First-principles data

When antiperovskite Sr3PbO (Pm-3m) (biaxial ε_∥ = -2%, (110) plane) is calculated with r2SCAN, the density is 6.037 g/cm³, the mean distance to the nearest neighbour is 2.757 Å, the shortest distance from Pb to its first shell of neighbours is 3.581 Å, the longest distance from Pb to its first shell of neighbours is 3.686 Å and the strain normal to the (110) plane is 0.894 %.
We ran r2SCAN on Ga6PAs4Sb (Pmm2) and found that its bulk modulus is 71 GPa.
When TiIr2Al (Fm-3m) is calculated with PET-OMat-S (machine-learned potential), the lowest optical phonon at the zone centre (negative if imaginary) is 98.90 cm⁻¹.
We ran PBEsol on In2SbSe (P4/mmm) (on the lattice of In2SbTe) and found that its density of states within about 0.2 eV of the Fermi level is 0.381 states/eV per atom and its mean Fermi velocity is 8.898 10⁵ m/s.
When RhF3 (rhodium trifluoride) (R-3c) is calculated with r2SCAN, the mean electronic relative permittivity is 5.420 and the long-wavelength refractive index (mean over directions) is 2.328.
When Ba3Mg2Cu2As4 (P-3m1) is calculated with vdW-DF3-opt1, the formation energy is -0.89 eV/atom.
We ran MS-PBEl on chalcopyrite CuBSe2 (uniaxial strain ε = -1.5% along [110]) and found that its energy relative to the unstrained cell is 2.062 meV/atom and its uniaxial stress, positive in tension is -2.226 GPa.
When Cd3Zn2Se2Te3 (Imm2) (biaxial ε_∥ = +1%, (010) plane) is calculated with r2SCAN, the energy relative to the unstrained cell is 1.515 meV/atom and the mean in-plane stress, positive in tension is 0.808 GPa.
We ran r2SCAN on HfO2 (hafnia) (Pca2_1) (at 5 GPa) and found that its lowest optical phonon at the zone centre (negative if imaginary) is 130.6 cm⁻¹, its mean lattice thermal conductivity at 300 K is 14.86 W/(m K) and its mean lattice thermal conductivity at 300 K with a single isotope of each element is 14.92 W/(m K). Measurements on HfO2 (monoclinic, P21/c) at ambient pressure find a thermal conductivity of 1.67 W/(m K) (311 K).
When Cu2CaGeS2Te2 (Fmm2) is calculated with PBEsol, the lowest optical phonon at the zone centre (negative if imaginary) is 57.68 cm⁻¹.
When ZrV2CuN (P4/mmm) is calculated with r2SCAN, the volume is 13.4 Å³/atom.
When MgLaCuGa2 (I-4m2) is calculated with HSE06, the calculated band gap is 0.00 eV.
We ran PBEsol on Ba2Mg2Bi2O (P6_3/mmc) and found that its volume is 28.9 Å³/atom.
When Bi2GeO5 (Cmc2_1) is calculated with r2SCAN+D3(BJ), the calculated band gap is 3.01 eV. In the lab, Bi2GeO5 (orthorhombic, Cmc21) shows an optical gap of 3.35 eV (powder, nanostructure, from absorption edge near 370 nm, nanosheet microflowers, UV-vis diffuse reflectance).
We ran PET-OMAD-S (machine-learned potential) on ZrPd (Cmcm) and found that its lowest optical phonon at the zone centre (negative if imaginary) is 103.8 cm⁻¹.
When Ga2AlAsSe3 (Cm) is calculated with TASK, the mean electron effective mass is 0.17 m_e.